First-principles data

1. hydroxylated (-111) face of monoclinic-phase ZrO2 bearing 4.5 bridging OH groups per square nanometer, surface O atom (bonded to H and Zr, and to Si of the adsorbate; donating an H bond to Cl; 0.5 Å above the adsorbate-free surface's top heavy atom) beside reacted SiMe3Cl (split into C3H9Si (on O) and Cl (on Zr)), coverage 0.75 × 10¹⁴ cm⁻²: HSE06 ΔSCF on r2SCAN+rVV10 geometries (remark: its lab check passed, but had no case like this; other products may be lower) O 1s binding energy (referenced to the vacuum level of the adsorbate-free surface, calibrated to one measured line) 537.18 eV, EB(O 1s) − EB(substrate O 1s) 2.55 eV
2. clean (111) surface of rhodium, O atom (bonded to H and C, and to Rh of the surface; donating an H bond to O) of intact adsorbed hexafluoroacetylacetone (enol), coverage 1.01 × 10¹⁴ cm⁻²: r2SCAN ΔSCF on r2SCAN+rVV10 geometries (remark: its lab check passed, but had no case like this) O 1s core-level binding energy relative to EF (calibrated against one experimental peak) 532.31 eV
3. TiN(001)/m-HfO2(010)/TiN(001) stack with 3.7 extra O atoms per nm², added O atom (bonded to 2 Hf at 2.03 to 2.17 Å and 2 Ti at 2.07 to 2.51 Å; 2.0 Å into the monoclinic HfO2(010) from the electrode's outer plane) at interstitial O (2.0 Å into the monoclinic HfO2(010) from the electrode's outer plane) in a stack: PBEsol ΔSCF on r2SCAN geometries (remark: atoms' shifts narrowly missed their lab check; one small model of the interface; includes a wider rearrangement of the stack; the oxide's binding energies are probably too high) O 1s core-level binding energy referenced to EF and calibrated against one experimental peak 530.28 eV
4. clean (110) surface of tungsten, O atom (in Cl3MoO; bonded to Mo, and to W of the surface) of the adsorbed product of the step MoOCl4 → MoOCl3* + Cl*, coverage 0.88 × 10¹⁴ cm⁻²: r2SCAN ΔSCF on r2SCAN+rVV10 geometries (remark: its lab check passed, but had no case like this; not fully relaxed in its magnetic state; the product may have lower forms) O 1s core-level binding energy relative to EF (calibrated against one experimental peak) 529.90 eV